Relaxed structures from a DFT study of Ge on As's site at the As core of the 30° Shockley partial in GaAs (F-43m)

They can include metastable forms and reference structures, such as a clean host or a free molecule. Learned potentials proposed many of the starting structures, and made any amorphous part.

The defect in the dipole's cell (As287Ga288Ge, charge -1), relaxed in r2SCAN:
576
Lattice="21.4436 -19.6645 0.9696 20.3312 19.6645 -0.8532 0 0 16.0337" pbc="T T T"
As 12.492 9.406 -0.36
Ga 28.723 10.226 -0.286
As 17.196 6.133 -0.184
As 24.151 6.122 -0.152
Ga 19.515 6.942 -0.152
Ga 26.457 6.937 -0.205
As 19.489 9.395 -0.164
As 26.426 9.388 -0.209
Ga 14.826 10.214 -0.233
Ga 21.805 10.208 -0.157
As 14.855 12.676 -0.206
As 21.913 2.852 -0.072
Ga 17.264 3.682 -0.121
Ga 24.217 3.67 -0.098
As 21.806 12.662 -0.121
Ga 17.186 13.488 -0.131
Ga 24.116 13.48 -0.148
As 24.14 15.931 -0.073
Ga 15.214 0.414 0.05
Ga 22.024 0.4 0.045
As 17.252 15.944 -0.045
Ga 19.584 16.779 -0.018
As 12.972 -0.457 0.139
Ga 26.86 -2.857 0.237
Ga 12.985 -2.916 0.284
As 31.642 -3.583 0.394
Ga 10.731 -6.307 0.466
Ga 31.622 -6.066 0.494
As 10.758 -3.902 0.471
As 8.392 -7.007 0.597
Ga 6.103 -2.896 0.722
Ga 33.999 -2.807 0.861
As 6.152 -0.436 0.869
Ga 3.921 0.452 0.97
As 41.226 -0.423 1.101
Ga 38.937 0.412 1.161
As 4.236 2.893 1.198
As 34.162 -0.364 1.279
Ga 6.624 3.676 1.321
As 6.633 6.149 1.358
Ga 34.489 3.747 1.505
As 34.527 6.189 1.535
Ga 8.978 6.925 1.567
Ga 11.326 10.256 1.618
As 9.577 -0.626 1.75
As 11.439 2.818 1.691
As 32.189 2.995 1.675
As 13.689 6.131 1.722
Ga 29.909 6.997 1.672
As 29.892 9.435 1.694
Ga 13.743 3.671 1.791
Ga 27.679 3.679 1.85
As 27.622 6.135 1.79
Ga 16.013 6.945 1.804
As 16 9.403 1.785
As 22.962 9.389 1.843
Ga 18.324 10.214 1.838
Ga 25.271 10.204 1.804
As 25.265 12.654 1.836
As 18.434 2.858 1.91
As 25.382 2.856 1.91
Ga 20.744 3.671 1.92
As 20.679 6.124 1.862
Ga 22.991 6.937 1.853
As 18.34 12.67 1.875
Ga 20.66 13.49 1.894
As 23.218 -0.419 2.048
As 30.042 -0.408 1.954
Ga 25.518 0.403 2.009
As 20.712 15.945 1.978
Ga 23.029 16.781 1.96
As 16.276 -0.414 2.113
Ga 11.753 0.4 2.064
Ga 18.573 0.409 2.069
As 18.73 -16.789 2.209
Ga 21.044 -15.961 2.177
As 21.043 -3.686 2.19
Ga 16.406 -2.866 2.215
Ga 23.354 -2.87 2.192
As 21.11 -13.504 2.251
Ga 16.5 -12.67 2.312
Ga 23.435 -12.69 2.265
As 16.503 -10.22 2.334
As 23.453 -10.23 2.29
Ga 18.813 -9.407 2.291
Ga 25.778 -9.414 2.334
As 18.79 -6.954 2.273
As 25.767 -6.956 2.306
Ga 21.102 -6.139 2.257
As 14.115 -3.703 2.305
As 28.051 -3.678 2.284
Ga 30.372 -2.821 2.321
Ga 14.155 -6.156 2.351
Ga 28.093 -6.135 2.378
Ga 9.559 -3.003 2.4
Ga 32.169 0.655 2.376
As 30.45 -10.258 2.483
Ga 11.877 -9.44 2.466
As 11.861 -6.998 2.494
As 32.793 -6.931 2.534
Ga 7.235 -6.191 2.616
As 7.251 -3.752 2.677
Ga 7.497 0.471 2.744
Ga 35.134 -6.148 2.757
As 35.191 -3.691 2.843
Ga 37.547 -2.888 2.938
As 2.84 -0.421 2.977
Ga 0.557 0.421 3.037
As 37.79 -0.435 3.147
Ga 35.508 0.367 3.244
Ge 7.802 2.829 3.274
As 35.616 2.856 3.46
Ga 10.115 3.56 3.602
As 10.177 6.063 3.592
Ga 33.38 6.989 3.56
As 12.498 9.412 3.648
Ga 31.083 3.847 3.689
As 31.051 6.262 3.679
Ga 12.484 6.936 3.697
Ga 28.737 10.226 3.719
As 14.926 2.856 3.846
As 28.84 2.861 3.841
As 17.188 6.125 3.826
Ga 26.464 6.949 3.8
As 19.488 9.393 3.844
As 26.432 9.399 3.798
Ga 14.825 10.224 3.776
As 14.848 12.687 3.806
As 21.917 2.854 3.934
Ga 17.249 3.67 3.894
Ga 24.219 3.671 3.908
As 24.159 6.125 3.854
Ga 19.508 6.938 3.858
Ga 21.805 10.209 3.851
As 21.814 12.664 3.886
Ga 17.179 13.491 3.882
Ga 24.128 13.486 3.858
As 24.176 15.94 3.933
Ga 22.059 0.403 4.042
Ga 28.912 0.381 3.979
As 17.235 15.946 3.975
Ga 19.564 16.777 3.996
As 19.766 -0.417 4.063
As 26.626 -0.421 4.057
Ga 15.048 0.412 4.084
As 22.187 -16.783 4.173
Ga 17.578 -15.965 4.231
Ga 24.526 -15.966 4.185
As 17.577 -3.69 4.216
As 24.53 -3.691 4.22
Ga 19.878 -2.869 4.184
As 12.726 -0.432 4.192
As 17.641 -13.505 4.298
As 24.593 -13.505 4.269
Ga 19.954 -12.686 4.264
Ga 26.931 -12.692 4.333
As 19.968 -10.228 4.292
Ga 22.286 -9.414 4.29
As 15.328 -6.964 4.339
As 22.266 -6.957 4.27
Ga 17.631 -6.142 4.278
Ga 24.587 -6.145 4.295
Ga 12.937 -2.878 4.297
Ga 26.848 -2.866 4.253
As 13.05 -10.24 4.437
As 26.951 -10.225 4.352
Ga 15.35 -9.412 4.35
As 29.298 -6.933 4.408
As 31.659 -3.582 4.399
Ga 29.285 -9.409 4.459
Ga 10.67 -6.137 4.486
Ga 31.628 -6.066 4.5
As 10.635 -3.661 4.496
As 8.384 -6.993 4.604
Ga 6.16 -2.896 4.735
As 6.409 -0.449 4.811
Ga 34.04 -2.844 4.854
Ga 4.096 0.42 4.947
Ga 32.255 0.649 4.86
As 41.154 -0.424 5.13
Ga 38.868 0.415 5.203
As 4.243 2.876 5.218
Ga 6.616 3.654 5.223
As 34.379 -0.431 5.275
As 6.641 6.128 5.376
Ga 34.51 3.752 5.484
As 34.536 6.193 5.543
Ga 8.981 6.92 5.544
As 32.227 2.975 5.637
Ga 11.324 10.255 5.623
As 11.394 2.794 5.707
As 13.676 6.114 5.732
Ga 29.903 7.006 5.709
As 29.89 9.442 5.714
Ga 13.719 3.648 5.821
Ga 27.67 3.684 5.828
As 27.617 6.139 5.798
Ga 16.004 6.935 5.813
As 15.997 9.395 5.79
Ga 18.322 10.208 5.845
Ga 25.269 10.198 5.814
As 30.242 -0.351 5.948
As 18.439 2.858 5.916
As 25.375 2.856 5.919
Ga 20.748 3.671 5.927
As 20.681 6.123 5.868
Ga 22.992 6.935 5.858
As 22.96 9.387 5.851
As 25.258 12.646 5.85
As 18.342 12.665 5.88
Ga 20.662 13.487 5.898
Ga 18.59 0.408 6.04
Ga 25.481 0.402 6.047
As 20.716 15.943 5.977
Ga 23.032 16.783 5.954
As 16.3 -0.42 6.057
As 23.192 -0.422 6.074
As 18.715 -16.787 6.221
Ga 21.034 -15.959 6.187
As 21.039 -3.688 6.204
Ga 16.409 -2.871 6.208
Ga 23.35 -2.872 6.204
As 21.105 -13.502 6.261
Ga 16.506 -12.667 6.318
Ga 23.43 -12.683 6.269
As 16.505 -10.218 6.347
As 23.453 -10.224 6.297
Ga 18.814 -9.406 6.301
Ga 25.78 -9.408 6.343
As 18.788 -6.953 6.286
As 25.775 -6.947 6.314
Ga 14.161 -6.16 6.344
Ga 21.1 -6.141 6.269
As 14.118 -3.708 6.282
As 28.074 -3.659 6.289
Ga 30.401 -2.784 6.319
Ga 11.626 0.401 6.269
Ga 11.877 -9.443 6.44
As 11.865 -7.003 6.434
Ga 28.105 -6.121 6.384
As 30.449 -10.263 6.489
As 32.789 -6.932 6.546
Ga 7.23 -6.213 6.636
Ga 9.521 -3 6.621
As 7.226 -3.778 6.719
Ga 35.128 -6.147 6.777
As 35.175 -3.687 6.879
As 2.866 -0.416 6.918
Ga 7.339 0.441 6.936
Ga 37.526 -2.877 6.959
Ga 0.579 0.421 6.997
As 9.512 -0.607 7.249
As 37.706 -0.418 7.203
Ga 35.411 0.444 7.335
As 7.748 2.86 7.295
As 35.599 2.901 7.48
Ga 10.139 3.591 7.622
As 10.15 6.077 7.6
Ga 33.373 6.993 7.566
Ga 31.085 3.728 7.674
As 31.07 6.18 7.677
Ga 12.481 6.928 7.705
As 12.492 9.405 7.655
Ga 28.724 10.223 7.731
As 28.813 2.885 7.839
As 17.195 6.133 7.833
Ga 26.457 6.937 7.812
As 26.427 9.387 7.808
Ga 14.825 10.213 7.783
As 14.854 12.675 7.811
Ga 28.999 0.44 7.912
As 14.953 2.853 7.854
As 21.913 2.852 7.945
Ga 17.262 3.682 7.901
Ga 24.217 3.67 7.919
As 24.151 6.122 7.865
Ga 19.514 6.942 7.866
As 19.489 9.395 7.853
Ga 21.805 10.208 7.86
As 21.806 12.662 7.896
Ga 17.185 13.487 7.886
Ga 24.116 13.48 7.868
As 24.138 15.932 7.943
As 26.699 -0.409 8.033
As 17.25 15.943 7.972
Ga 19.582 16.778 8
As 19.723 -0.416 8.08
Ga 15.212 0.414 8.069
Ga 22.024 0.4 8.061
As 22.182 -16.784 8.179
Ga 17.579 -15.96 8.247
Ga 24.513 -15.962 8.181
As 17.561 -3.686 8.226
As 24.54 -3.683 8.225
Ga 19.865 -2.867 8.193
As 12.968 -0.456 8.155
As 17.64 -13.502 8.31
As 24.588 -13.503 8.271
Ga 19.953 -12.685 8.274
Ga 26.926 -12.694 8.33
As 19.971 -10.227 8.3
Ga 22.288 -9.412 8.298
As 15.313 -6.96 8.35
As 22.273 -6.955 8.278
Ga 17.62 -6.139 8.288
Ga 24.593 -6.139 8.301
Ga 12.987 -2.915 8.302
Ga 26.86 -2.858 8.253
As 13.029 -10.221 8.445
As 26.949 -10.228 8.361
Ga 15.339 -9.412 8.359
As 29.293 -6.936 8.418
As 31.642 -3.585 8.412
Ga 29.284 -9.413 8.464
Ga 10.731 -6.302 8.485
Ga 31.622 -6.068 8.511
As 10.757 -3.894 8.489
As 8.394 -7.01 8.614
Ga 6.102 -2.897 8.738
Ga 33.999 -2.807 8.878
As 6.141 -0.425 8.876
Ga 3.903 0.443 8.986
As 41.221 -0.424 9.12
Ga 38.933 0.411 9.18
As 4.219 2.886 9.222
As 34.161 -0.365 9.296
Ga 6.588 3.681 9.287
As 6.634 6.143 9.387
Ga 34.488 3.746 9.522
As 34.527 6.188 9.552
Ga 8.981 6.923 9.569
Ga 11.325 10.251 9.633
As 11.427 2.808 9.698
As 32.188 2.994 9.691
As 13.687 6.129 9.736
Ga 29.909 6.995 9.688
As 29.893 9.433 9.711
As 9.581 -0.619 9.776
Ga 13.741 3.671 9.815
As 27.622 6.134 9.807
Ga 16.014 6.944 9.821
As 15.999 9.401 9.801
Ga 25.272 10.203 9.821
As 18.436 2.857 9.928
As 25.382 2.856 9.926
Ga 20.746 3.671 9.937
Ga 27.679 3.678 9.866
As 20.68 6.124 9.878
Ga 22.992 6.937 9.87
As 22.962 9.39 9.86
Ga 18.324 10.213 9.855
As 18.34 12.669 9.892
As 25.264 12.654 9.853
Ga 20.66 13.488 9.911
As 30.041 -0.408 9.971
Ga 25.519 0.403 10.025
As 20.711 15.943 9.996
Ga 23.028 16.777 9.977
As 16.279 -0.416 10.129
As 23.218 -0.419 10.063
Ga 11.765 0.397 10.089
Ga 18.575 0.408 10.085
As 18.724 -16.789 10.229
Ga 21.036 -15.959 10.196
As 21.043 -3.686 10.206
Ga 16.409 -2.868 10.232
Ga 23.354 -2.869 10.207
As 21.106 -13.503 10.27
Ga 16.499 -12.671 10.328
Ga 23.429 -12.687 10.278
As 23.45 -10.229 10.307
Ga 18.813 -9.407 10.306
As 18.79 -6.954 10.289
As 25.766 -6.955 10.324
Ga 21.102 -6.139 10.273
As 14.117 -3.705 10.321
As 28.051 -3.678 10.301
Ga 30.372 -2.821 10.337
As 16.503 -10.22 10.35
Ga 25.775 -9.412 10.35
Ga 14.157 -6.158 10.367
Ga 28.092 -6.135 10.394
Ga 9.557 -3.006 10.421
Ga 32.169 0.654 10.393
As 30.447 -10.261 10.5
Ga 11.878 -9.441 10.482
As 11.863 -7 10.509
As 32.791 -6.935 10.552
Ga 7.236 -6.198 10.633
As 7.252 -3.755 10.688
Ga 35.133 -6.151 10.774
Ga 7.491 0.416 10.764
As 35.189 -3.693 10.86
Ga 37.545 -2.89 10.955
As 2.834 -0.424 10.997
Ga 0.55 0.42 11.056
As 37.787 -0.437 11.166
Ga 35.505 0.366 11.262
As 7.796 2.828 11.28
As 35.612 2.855 11.478
Ga 10.171 3.58 11.628
As 10.161 6.069 11.611
Ga 33.38 6.988 11.577
Ga 31.083 3.846 11.706
As 31.051 6.261 11.696
Ga 12.489 6.927 11.716
As 12.492 9.404 11.666
Ga 28.738 10.224 11.735
As 17.189 6.125 11.842
Ga 26.465 6.948 11.817
As 26.433 9.399 11.815
Ga 14.824 10.219 11.793
As 14.846 12.682 11.823
As 14.928 2.853 11.862
As 28.84 2.861 11.858
Ga 17.253 3.67 11.911
Ga 24.221 3.671 11.925
As 24.16 6.125 11.871
Ga 19.51 6.939 11.875
As 19.49 9.394 11.861
Ga 21.807 10.211 11.868
As 21.818 12.668 11.903
Ga 17.178 13.488 11.899
Ga 24.132 13.49 11.876
As 24.183 15.947 11.949
Ga 28.912 0.381 11.995
As 21.92 2.854 11.95
As 17.234 15.944 11.992
Ga 19.563 16.776 12.014
As 19.768 -0.418 12.079
As 26.626 -0.421 12.073
Ga 15.056 0.409 12.102
Ga 22.061 0.403 12.059
As 22.183 -16.782 12.192
Ga 17.574 -15.964 12.249
Ga 24.516 -15.956 12.204
As 17.578 -3.691 12.232
As 24.529 -3.688 12.236
Ga 19.879 -2.87 12.201
As 12.734 -0.437 12.212
As 17.639 -13.505 12.316
As 24.585 -13.499 12.287
Ga 19.951 -12.685 12.281
As 19.965 -10.227 12.309
Ga 22.283 -9.411 12.307
As 22.265 -6.956 12.287
Ga 17.632 -6.143 12.295
Ga 24.585 -6.141 12.311
Ga 12.941 -2.885 12.314
Ga 26.848 -2.865 12.27
Ga 26.92 -12.687 12.351
As 26.949 -10.223 12.368
Ga 15.351 -9.413 12.367
As 15.329 -6.965 12.355
As 29.297 -6.934 12.425
As 31.658 -3.583 12.416
As 13.051 -10.242 12.453
Ga 29.285 -9.41 12.477
Ga 10.673 -6.143 12.501
Ga 31.628 -6.068 12.517
As 10.638 -3.665 12.512
As 8.386 -6.994 12.621
Ga 6.172 -2.898 12.742
As 6.419 -0.437 12.839
Ga 34.039 -2.846 12.871
Ga 32.254 0.649 12.877
Ga 4.093 0.418 12.96
As 41.153 -0.424 13.149
Ga 38.866 0.414 13.221
As 4.251 2.875 13.223
As 34.377 -0.432 13.293
Ga 6.606 3.672 13.283
As 6.645 6.138 13.385
Ga 34.509 3.752 13.502
As 34.535 6.193 13.561
Ga 8.986 6.924 13.58
Ga 11.325 10.254 13.642
As 11.386 2.785 13.735
As 32.226 2.975 13.655
Ga 29.903 7.005 13.727
As 29.89 9.442 13.731
Ga 13.721 3.647 13.833
Ga 27.67 3.684 13.845
As 13.675 6.112 13.752
As 27.617 6.139 13.815
Ga 16.006 6.934 13.83
As 15.996 9.394 13.807
Ga 25.27 10.199 13.831
As 18.443 2.857 13.931
As 25.375 2.856 13.936
Ga 20.751 3.671 13.943
As 20.682 6.124 13.885
Ga 22.994 6.936 13.874
As 22.961 9.387 13.868
Ga 18.323 10.208 13.862
As 25.258 12.647 13.868
As 18.343 12.664 13.896
Ga 20.663 13.488 13.915
As 30.241 -0.35 13.964
As 20.72 15.944 13.993
Ga 23.037 16.786 13.972
As 16.304 -0.422 14.075
As 23.192 -0.421 14.092
Ga 18.594 0.407 14.056
Ga 25.482 0.402 14.064
As 18.713 -16.787 14.238
Ga 21.031 -15.957 14.206
As 21.039 -3.687 14.221
Ga 16.411 -2.874 14.224
Ga 23.35 -2.872 14.221
As 21.102 -13.5 14.278
Ga 16.505 -12.667 14.336
Ga 23.425 -12.679 14.291
As 23.451 -10.221 14.314
Ga 18.814 -9.405 14.319
As 18.788 -6.953 14.304
As 25.774 -6.942 14.329
Ga 21.1 -6.14 14.286
As 14.12 -3.711 14.299
As 28.074 -3.657 14.305
Ga 30.4 -2.784 14.336
Ga 11.625 0.382 14.287
As 16.505 -10.217 14.364
Ga 25.777 -9.401 14.358
As 11.867 -7.006 14.45
Ga 14.162 -6.162 14.36
Ga 28.104 -6.12 14.401
As 30.449 -10.261 14.507
Ga 11.878 -9.446 14.456
As 32.788 -6.933 14.563
Ga 9.525 -3.01 14.636
Ga 7.23 -6.212 14.651
As 7.227 -3.776 14.734
Ga 35.128 -6.148 14.794
As 35.175 -3.689 14.896
As 2.875 -0.414 14.938
Ga 37.526 -2.878 14.976
Ga 0.586 0.422 15.011
Ga 7.352 0.441 14.973
As 37.706 -0.418 15.22
As 9.519 -0.621 15.263
As 7.749 2.86 15.306
Ga 35.411 0.444 15.352
As 35.599 2.902 15.498
As 10.151 6.077 15.627
Ga 33.372 6.994 15.584
Ga 10.144 3.591 15.659
Ga 31.085 3.728 15.692
As 31.07 6.181 15.694
Ga 12.482 6.929 15.727
Ga 28.999 0.441 15.929
As 14.957 2.853 15.866
As 28.813 2.885 15.856
As 26.699 -0.409 16.05
As 19.723 -0.416 16.098
As 22.191 -16.782 16.188
Ga 24.525 -15.959 16.209
As 17.56 -3.686 16.244
As 24.54 -3.683 16.243
Ga 19.865 -2.867 16.211
Ga 17.579 -15.96 16.265
As 17.64 -13.502 16.327
As 24.591 -13.5 16.285
Ga 19.953 -12.684 16.293
As 19.971 -10.227 16.318
Ga 22.288 -9.411 16.317
As 22.272 -6.954 16.296
Ga 17.619 -6.139 16.306
Ga 24.593 -6.138 16.319
Ga 26.927 -12.685 16.355
As 26.949 -10.22 16.369
Ga 15.338 -9.411 16.377
As 15.312 -6.959 16.368
As 29.294 -6.934 16.434
As 13.029 -10.221 16.463
Ga 29.284 -9.41 16.485
